{"compound": "Fe4S2TeSe", "system": "ultrathin sheet", "method": "SevenNet-0 (machine-learned potential)", "remark": "doubtful: the cell and its end members may not have kept one structure", "energy of mixing from Fe2SSe and Fe2STe as such sheets [meV/atom]": 2.496}